DFT results

Compound	Space group	Case	Method	Remark	Result
TlVF6	R-3m	-	HSE06	-	calculated electronic band gap 3.7 eV
InGe2NbO8	I-4m2	-	v2-sregTM	-	calculated direct band gap 3.320 eV
MgCdSnSe2S	Cm	-	HSE06	-	formation enthalpy -0.8 eV atom⁻¹
InSbS3	Cmc21	-	rev-vdW-DF2	-	calculated electronic band gap 0.6 eV
ScCo3Al2	P4/mmm	-	PBEsol	without LO-TO splitting	highest Γ-point phonon frequency 392 cm⁻¹
Mg2Al3GaO8	Cm	-	optPBE-vdW	-	calculated electronic band gap 4.1 eV
SiSn	P-6m2	at 1 gigapascals	GFN1-xTB (tight binding)	-	wavenumber of the lowest-lying optical phonon at the Brillouin zone centre (negative if imaginary) 38.63 cm⁻¹
TaPtCuZn	F-43m	-	PET-OMAD-S (machine-learned potential)	-	V/N 14 Å³ per atom